Relaxed structures from a DFT study of these cases:
- SnCl4 adsorbed on Si(100)-(2×1), with one H on each dimer atom
- the reaction Si-H* + SnCl4 → Si-Cl* + SnHCl3 on Si(100)-(2×1), with one H on each dimer atom
- the reaction SnCl4 → SnCl3* + Cl* (opening one of the surface's Si-Si bonds) on Si(100)-(2×1), with one H on each dimer atom
- the reaction SnCl4 → SnCl3* + Cl* on Si(100)-(2×1), with one H on each dimer atom
- the reaction Si-H* + SnCl4 → Si-SnCl3* + HCl on Si(100)-(2×1), with one H on each dimer atom

They can include metastable forms and reference structures, such as a clean host or a free molecule. Learned potentials proposed many of the starting structures, and made any amorphous part.

A slab (Cl4H24Si56Sn), relaxed in r2SCAN+rVV10 with the first 32 atoms held:
85
Lattice="10.8715 0 0 0 10.8715 0 0 0 30" pbc="T T F"
H 0.806 0.806 6.006
H 6.239 0.804 6
H 1.912 1.912 6.006
H 7.35 1.914 6
H 3.524 3.524 6.006
H 8.957 3.522 6
H 4.63 4.63 6.006
H 10.068 4.632 6
H 0.804 6.239 6
H 6.242 6.242 6.006
H 7.348 7.348 6.006
H 1.914 7.35 6
H 3.522 8.957 6
H 8.959 8.959 6.006
H 4.632 10.068 6
H 10.066 10.066 6.006
Si 0 0 6.928
Si 5.436 0 6.928
Si 2.718 2.718 6.928
Si 8.154 2.718 6.928
Si 0 5.436 6.928
Si 5.436 5.436 6.928
Si 2.718 8.154 6.928
Si 8.154 8.154 6.928
Si 4.077 1.359 8.287
Si 9.513 1.359 8.287
Si 1.359 4.077 8.287
Si 6.795 4.077 8.287
Si 4.077 6.795 8.287
Si 9.513 6.795 8.287
Si 1.359 9.513 8.287
Si 6.795 9.513 8.287
Si 8.13 0.023 9.64
Si 5.458 2.695 9.644
Si 10.849 2.743 9.644
Si 8.176 5.414 9.643
Si 2.696 5.457 9.643
Si 0.027 8.127 9.643
Si 5.413 8.178 9.643
Si 2.74 10.848 9.643
Si 1.359 1.358 10.918
Si 4.079 4.08 10.923
Si 6.795 6.795 10.916
Si 9.507 9.508 10.909
Si 6.793 1.358 11.082
Si 9.515 4.079 11.083
Si 1.364 6.793 11.085
Si 4.074 9.511 11.084
Si 10.861 0.001 12.222
Si 2.713 2.722 12.239
Si 5.436 5.444 12.237
Si 8.152 8.154 12.231
Si 8.15 2.721 12.477
Si 0.005 5.438 12.488
Si 2.728 8.144 12.491
Si 5.44 10.861 12.483
Si 9.577 1.278 13.714
Si 4.031 1.451 13.721
Si 1.444 4.012 13.74
Si 6.72 4.155 13.717
Si 4.165 6.723 13.747
Si 9.438 6.873 13.721
Si 6.872 9.429 13.73
Si 1.257 9.564 13.706
Si 2.17 0.54 14.84
Si 0.468 2.237 14.948
Si 7.66 5.934 14.94
Si 8.643 10.377 14.948
Si 4.944 3.234 14.963
Si 3.239 4.933 14.959
Si 5.967 7.638 14.961
Si 10.337 8.672 14.953
H 5.342 2.847 16.344
H 2.862 5.312 16.344
H 8.043 5.549 16.33
H 8.269 10.764 16.338
H 0.101 2.551 16.355
H 5.642 8.014 16.361
H 10.703 8.311 16.351
Cl 2.761 8.103 17.039
Sn 2.851 10.452 17.137
Cl 5.043 10.863 17.836
Cl 2.652 3.138 18.169
H 2.107 2.151 18.812
Cl 1.483 10.848 19.022

A slab (Cl3H23Si56Sn), relaxed in r2SCAN+rVV10 with the first 32 atoms held:
83
Lattice="10.8715 0 0 0 10.8715 0 0 0 30" pbc="T T F"
H 0.806 0.806 6.006
H 6.239 0.804 6
H 1.912 1.912 6.006
H 7.35 1.914 6
H 3.524 3.524 6.006
H 8.957 3.522 6
H 4.63 4.63 6.006
H 10.068 4.632 6
H 0.804 6.239 6
H 6.242 6.242 6.006
H 7.348 7.348 6.006
H 1.914 7.35 6
H 3.522 8.957 6
H 8.959 8.959 6.006
H 4.632 10.068 6
H 10.066 10.066 6.006
Si 0 0 6.928
Si 5.436 0 6.928
Si 2.718 2.718 6.928
Si 8.154 2.718 6.928
Si 0 5.436 6.928
Si 5.436 5.436 6.928
Si 2.718 8.154 6.928
Si 8.154 8.154 6.928
Si 4.077 1.359 8.287
Si 9.513 1.359 8.287
Si 1.359 4.077 8.287
Si 6.795 4.077 8.287
Si 4.077 6.795 8.287
Si 9.513 6.795 8.287
Si 1.359 9.513 8.287
Si 6.795 9.513 8.287
Si 8.13 0.024 9.641
Si 5.459 2.695 9.645
Si 10.848 2.742 9.644
Si 8.175 5.414 9.646
Si 2.695 5.459 9.641
Si 0.025 8.13 9.645
Si 5.413 8.177 9.644
Si 2.742 10.847 9.644
Si 1.36 1.359 10.917
Si 4.081 4.084 10.917
Si 6.792 6.796 10.921
Si 9.507 9.51 10.914
Si 6.797 1.357 11.083
Si 9.513 4.078 11.085
Si 1.363 6.793 11.084
Si 4.076 9.511 11.086
Si 10.863 0.002 12.227
Si 2.718 2.724 12.227
Si 5.431 5.443 12.241
Si 8.15 8.157 12.237
Si 8.152 2.719 12.483
Si 0.002 5.438 12.485
Si 2.729 8.142 12.49
Si 5.446 10.86 12.484
Si 9.58 1.277 13.726
Si 4.032 1.455 13.705
Si 1.445 4.008 13.726
Si 6.72 4.155 13.72
Si 9.437 6.873 13.722
Si 6.87 9.43 13.741
Si 1.261 9.56 13.705
Si 4.159 6.719 13.753
Si 2.187 0.533 14.83
Si 0.488 2.232 14.943
Si 7.658 5.934 14.942
Si 4.935 3.237 14.954
Si 3.226 4.928 14.962
Si 5.959 7.635 14.966
Si 10.348 8.663 14.955
Si 8.652 10.369 14.958
H 5.318 2.857 16.341
H 8.044 5.547 16.33
H 10.72 8.288 16.347
H 0.158 2.564 16.358
H 2.837 5.269 16.359
H 5.62 7.997 16.367
H 8.288 10.752 16.351
Sn 2.96 10.56 17.137
Cl 2.737 8.226 17.299
Cl 5.254 0.017 17.496
Cl 1.891 0.531 19.027
